DFT results

Ca2Ir2Al (Immm) (+0.75% uniaxial strain along [001]) was studied in DFT-r2SCAN, where its cell volume per atom equals 21 A^3/atom.
Within DFT-r2SCAN, Rh4CuAl5 (P4/mmm) is found to have a cell volume per atom of 13 A^3/atom.
Within PET-OMat-S (machine-learned potential), Cs2CaMn2Te4 (C2/m) (+2.4% biaxial strain in the (010) plane) is found to have a cell volume per atom of 39 A^3/atom.
AlIn3Ge4O14 (R-3m) was studied in DFT-r2SCAN, where its cell volume per atom equals 10 A^3/atom.